DFT results

Ta2Nb5V (space group I4/mmm)
functional: r2SCAN
remark: metallic, and in good metals electrons carry most of the heat
Pugh's ratio B/G: 3.83
v_l: 4.68 km s⁻¹
transverse sound velocity: 2.06 km s⁻¹
average acoustic velocity: 2.32 km s⁻¹
θ_D: 266 K
amorphous limit of the lattice thermal conductivity: 0.72 W/(m·K)

Cu4Au3 (space group Immm)
functional: r2SCAN
remark: metallic, and in good metals electrons carry most of the heat
Pugh's ratio B/G: 4.07
v_l: 3.85 km s⁻¹
transverse sound velocity: 1.66 km s⁻¹
average acoustic velocity: 1.87 km s⁻¹
θ_D: 231 K
amorphous limit of the lattice thermal conductivity: 0.68 W/(m·K)

Al₂Se₂S (space group I4₁md, no. 109)
functional: r2SCAN+rVV10
Pugh's ratio B/G: 2.05
v_l: 4.13 km s⁻¹
transverse sound velocity: 2.25 km s⁻¹
average acoustic velocity: 2.51 km s⁻¹
θ_D: 249 K
amorphous limit of the lattice thermal conductivity: 0.54 W/(m·K)

SnY₂Sb (space group Cmcm, no. 63)
functional: r2SCAN+rVV10
remark: metallic, and in good metals electrons carry most of the heat
Pugh's ratio B/G: 1.78
v_l: 4.39 km s⁻¹
transverse sound velocity: 2.49 km s⁻¹
average acoustic velocity: 2.77 km s⁻¹
θ_D: 270 K
amorphous limit of the lattice thermal conductivity: 0.56 W/(m·K)

Zn₇Mg₂Sr₃ (space group R3̄m, no. 166)
functional: r2SCAN
remark: metallic, and in good metals electrons carry most of the heat
Pugh's ratio B/G: 1.96
v_l: 3.91 km s⁻¹
transverse sound velocity: 2.15 km s⁻¹
average acoustic velocity: 2.40 km s⁻¹
θ_D: 256 K
amorphous limit of the lattice thermal conductivity: 0.59 W/(m·K)

SrAg2ZnAl (space group Imm2)
functional: r2SCAN
remark: metallic, and in good metals electrons carry most of the heat
Pugh's ratio B/G: 3.65
v_l: 3.70 km s⁻¹
transverse sound velocity: 1.66 km s⁻¹
average acoustic velocity: 1.87 km s⁻¹
θ_D: 199 K
amorphous limit of the lattice thermal conductivity: 0.50 W/(m·K)

MgCuRbSe₂ (space group Cmme, no. 67)
functional: r2SCAN+rVV10
Pugh's ratio B/G: 2.14
v_l: 3.14 km s⁻¹
transverse sound velocity: 1.69 km s⁻¹
average acoustic velocity: 1.88 km s⁻¹
θ_D: 188 K
amorphous limit of the lattice thermal conductivity: 0.41 W/(m·K)

Zn₅Pd₂Ba (space group Immm, no. 71)
functional: r2SCAN
remark: metallic, and in good metals electrons carry most of the heat
Pugh's ratio B/G: 2.58
v_l: 3.17 km s⁻¹
transverse sound velocity: 1.60 km s⁻¹
average acoustic velocity: 1.79 km s⁻¹
θ_D: 199 K
amorphous limit of the lattice thermal conductivity: 0.49 W/(m·K)

ZnCdMg₁₄O₁₆ (space group Pmmm, no. 47)
functional: r2SCAN
Pugh's ratio B/G: 1.40
v_l: 8.82 km s⁻¹
transverse sound velocity: 5.34 km s⁻¹
average acoustic velocity: 5.90 km s⁻¹
θ_D: 826 K
amorphous limit of the lattice thermal conductivity: 2.4 W/(m·K)

C₃H₆Cl₄CuN₂O (space group P2₁/c, no. 14)
functional: r2SCAN+rVV10
Pugh's ratio B/G: 2.73
v_l: 3.50 km s⁻¹
transverse sound velocity: 1.73 km s⁻¹
average acoustic velocity: 1.95 km s⁻¹
θ_D: 247 K
amorphous limit of the lattice thermal conductivity: 0.71 W/(m·K)

Pd₃ScSr₂Sb₄ (space group P4̄m2, no. 115)
functional: r2SCAN
remark: metallic, and in good metals electrons carry most of the heat
Pugh's ratio B/G: 3.41
v_l: 3.86 km s⁻¹
transverse sound velocity: 1.77 km s⁻¹
average acoustic velocity: 2.00 km s⁻¹
θ_D: 205 K
amorphous limit of the lattice thermal conductivity: 0.49 W/(m·K)

Au3In2Bi2 (space group C2/m)
functional: r2SCAN+rVV10
remark: metallic, and in good metals electrons carry most of the heat
Pugh's ratio B/G: 4.73
v_l: 2.45 km s⁻¹
transverse sound velocity: 1.00 km s⁻¹
average acoustic velocity: 1.13 km s⁻¹
θ_D: 116 K
amorphous limit of the lattice thermal conductivity: 0.29 W/(m·K)

GaIn₅Pd₆ (space group Cmmm, no. 65)
functional: r2SCAN
remark: metallic, and in good metals electrons carry most of the heat
Pugh's ratio B/G: 3.94
v_l: 4.09 km s⁻¹
transverse sound velocity: 1.78 km s⁻¹
average acoustic velocity: 2.01 km s⁻¹
θ_D: 233 K
amorphous limit of the lattice thermal conductivity: 0.64 W/(m·K)

NiK₂F₆ (space group Fm3̄m, no. 225)
functional: r2SCAN+U
Pugh's ratio B/G: 1.94
v_l: 3.65 km s⁻¹
transverse sound velocity: 2.02 km s⁻¹
average acoustic velocity: 2.25 km s⁻¹
θ_D: 275 K
amorphous limit of the lattice thermal conductivity: 0.72 W/(m·K)

Pt₃FeSb₈ (space group P2/m, no. 10)
functional: r2SCAN
remark: metallic, and in good metals electrons carry most of the heat
Pugh's ratio B/G: 1.89
v_l: 4.24 km s⁻¹
transverse sound velocity: 2.36 km s⁻¹
average acoustic velocity: 2.63 km s⁻¹
θ_D: 275 K
amorphous limit of the lattice thermal conductivity: 0.61 W/(m·K)

C₈H₂₂I₄N₂Pb (space group P2₁/c, no. 14)
functional: r2SCAN+rVV10
Pugh's ratio B/G: 2.34
v_l: 2.57 km s⁻¹
transverse sound velocity: 1.34 km s⁻¹
average acoustic velocity: 1.50 km s⁻¹
θ_D: 190 K
amorphous limit of the lattice thermal conductivity: 0.53 W/(m·K)

Ca4Au3Sn (space group Pmm2)
functional: r2SCAN
remark: metallic, and in good metals electrons carry most of the heat
Pugh's ratio B/G: 2.35
v_l: 3.34 km s⁻¹
transverse sound velocity: 1.74 km s⁻¹
average acoustic velocity: 1.95 km s⁻¹
θ_D: 195 K
amorphous limit of the lattice thermal conductivity: 0.43 W/(m·K)

Mg2ZrS4 (space group P4122)
functional: r2SCAN
Pugh's ratio B/G: 2.65
v_l: 6.03 km s⁻¹
transverse sound velocity: 3.02 km s⁻¹
average acoustic velocity: 3.39 km s⁻¹
θ_D: 362 K
amorphous limit of the lattice thermal conductivity: 0.86 W/(m·K)

Bi₃CaO₆ (space group R3̄, no. 148)
functional: r2SCAN
remark: metallic, and in good metals electrons carry most of the heat
Pugh's ratio B/G: 2.52
v_l: 4.05 km s⁻¹
transverse sound velocity: 2.06 km s⁻¹
average acoustic velocity: 2.31 km s⁻¹
θ_D: 273 K
amorphous limit of the lattice thermal conductivity: 0.71 W/(m·K)

ZnP3 (space group Pmmn)
functional: r2SCAN
remark: metallic, and in good metals electrons carry most of the heat
Pugh's ratio B/G: 1.37
v_l: 6.63 km s⁻¹
transverse sound velocity: 4.03 km s⁻¹
average acoustic velocity: 4.45 km s⁻¹
θ_D: 501 K
amorphous limit of the lattice thermal conductivity: 1.2 W/(m·K)

CdMgS₂ (space group P4̄m2, no. 115)
functional: r2SCAN
Pugh's ratio B/G: 3.17
v_l: 4.95 km s⁻¹
transverse sound velocity: 2.33 km s⁻¹
average acoustic velocity: 2.63 km s⁻¹
θ_D: 271 K
amorphous limit of the lattice thermal conductivity: 0.64 W/(m·K)

Ru₂MnHf₃ (space group P4/mmm, no. 123)
functional: r2SCAN
remark: metallic, and in good metals electrons carry most of the heat
Pugh's ratio B/G: 1.68
v_l: 4.68 km s⁻¹
transverse sound velocity: 2.70 km s⁻¹
average acoustic velocity: 3.00 km s⁻¹
θ_D: 348 K
amorphous limit of the lattice thermal conductivity: 0.85 W/(m·K)

AlIn₂MgBa (space group I4̄m2, no. 119)
functional: r2SCAN
remark: metallic, and in good metals electrons carry most of the heat
Pugh's ratio B/G: 1.42
v_l: 4.09 km s⁻¹
transverse sound velocity: 2.46 km s⁻¹
average acoustic velocity: 2.72 km s⁻¹
θ_D: 267 K
amorphous limit of the lattice thermal conductivity: 0.55 W/(m·K)

In4AsS3 (space group I4/mmm)
functional: r2SCAN
remark: metallic, and in good metals electrons carry most of the heat
Pugh's ratio B/G: 2.36
v_l: 4.29 km s⁻¹
transverse sound velocity: 2.23 km s⁻¹
average acoustic velocity: 2.50 km s⁻¹
θ_D: 264 K
amorphous limit of the lattice thermal conductivity: 0.61 W/(m·K)

Ag2TeSeS2 (space group Cc)
functional: r2SCAN
Pugh's ratio B/G: 2.39
v_l: 2.82 km s⁻¹
transverse sound velocity: 1.46 km s⁻¹
average acoustic velocity: 1.64 km s⁻¹
θ_D: 168 K
amorphous limit of the lattice thermal conductivity: 0.38 W/(m·K)

Sc₄CuYS₈ (space group R3m, no. 160)
functional: r2SCAN
Pugh's ratio B/G: 2.71
v_l: 5.91 km s⁻¹
transverse sound velocity: 2.94 km s⁻¹
average acoustic velocity: 3.30 km s⁻¹
θ_D: 351 K
amorphous limit of the lattice thermal conductivity: 0.84 W/(m·K)

InNiSc₃ (space group P6₃/mmc, no. 194)
functional: r2SCAN
remark: metallic, and in good metals electrons carry most of the heat
Pugh's ratio B/G: 1.72
v_l: 5.19 km s⁻¹
transverse sound velocity: 2.97 km s⁻¹
average acoustic velocity: 3.30 km s⁻¹
θ_D: 355 K
amorphous limit of the lattice thermal conductivity: 0.81 W/(m·K)

Ga₂Pd₆B (space group Fm3̄m, no. 225)
functional: r2SCAN
remark: metallic, and in good metals electrons carry most of the heat
Pugh's ratio B/G: 5.13
v_l: 4.58 km s⁻¹
transverse sound velocity: 1.80 km s⁻¹
average acoustic velocity: 2.04 km s⁻¹
θ_D: 251 K
amorphous limit of the lattice thermal conductivity: 0.78 W/(m·K)

Li6AsS5I (space group Cc)
functional: r2SCAN
Pugh's ratio B/G: 1.77
v_l: 4.40 km s⁻¹
transverse sound velocity: 2.50 km s⁻¹
average acoustic velocity: 2.78 km s⁻¹
θ_D: 301 K
amorphous limit of the lattice thermal conductivity: 0.69 W/(m·K)

La2Pt (space group Pnma)
functional: r2SCAN
remark: metallic, and in good metals electrons carry most of the heat
Pugh's ratio B/G: 3.34
v_l: 2.84 km s⁻¹
transverse sound velocity: 1.32 km s⁻¹
average acoustic velocity: 1.48 km s⁻¹
θ_D: 144 K
amorphous limit of the lattice thermal conductivity: 0.32 W/(m·K)

Rh₃Ti₂Sc (space group P4/mmm, no. 123)
functional: r2SCAN
remark: metallic, and in good metals electrons carry most of the heat
Pugh's ratio B/G: 3.15
v_l: 5.44 km s⁻¹
transverse sound velocity: 2.57 km s⁻¹
average acoustic velocity: 2.89 km s⁻¹
θ_D: 346 K
amorphous limit of the lattice thermal conductivity: 0.95 W/(m·K)

Sn₂CuNi₉ (space group P4/mmm, no. 123)
functional: r2SCAN
remark: metallic, and in good metals electrons carry most of the heat
Pugh's ratio B/G: 2.47
v_l: 5.53 km s⁻¹
transverse sound velocity: 2.84 km s⁻¹
average acoustic velocity: 3.18 km s⁻¹
θ_D: 414 K
amorphous limit of the lattice thermal conductivity: 1.2 W/(m·K)